Simulation summary

Within r²SCAN+rVV10, CsNbB2O6 (Pmn21) is found to have an enthalpy of formation of -2.7 eV/atom.
Cu2PtBr6 (P-31m) was studied in r²SCAN+rVV10, where its enthalpy of formation equals -0.3 eV/atom.
Within r2SCAN, Bi3 O4 S2 Y1 (Pm) is found to have an enthalpy of formation of -1.6 eV/atom.
Within optB86b-vdW, Br1 O1 Y1 (P4/nmm) is found to have an enthalpy of formation of -3.1 eV/atom.